SiS₂ [P4₂/nmc], free-standing 2D crystal, number of layers: 1 / RPBE+D3 / electron effective mass m* 0.29 m_0